At the r²SCAN level, an O atom (bonded to 1 In, 1 Ga and 1 Zn; 3.75 Å from the defect) at interstitial H (charge +1; as a hydroxyl; nearest metals Ga at 2.5 Å, Zn at 2.5 Å, Zn at 2.5 Å, Zn at 2.6 Å and Ga at 3.0 Å) in amorphous InGaZnO4 (remark: such values missed their lab check; a learned potential made the glass) shows an electric quadrupole coupling constant C_Q of the O-17 nucleus of -2.67 MHz and a η_Q of 0.78.